Calculated properties

1. Cu2HgBeO5 in P21/c: r2SCAN+rVV10 magnetic moment 0.00 μB per atom
2. Li2WTcO6 in R3: r2SCAN+U magnetic moment 0.00 μB per atom